{"compound": "Rh(EtCp)(CO)2 adsorbed on Rh(111) precovered with 10.2 H per nm²", "system": "supercell area of 1.57 nm²", "method": "rev-vdW-DF2", "shortest bond from adsorbate Rh to surface Rh [Å]": 2.64, "shortest bond from adsorbate C to surface Rh [Å]": 1.93, "longest C-C bond length within the adsorbate [Å]": 1.53, "longest Rh-C bond length within the adsorbate [Å]": 2.31, "C-O bond length within the adsorbate [Å]": 1.18}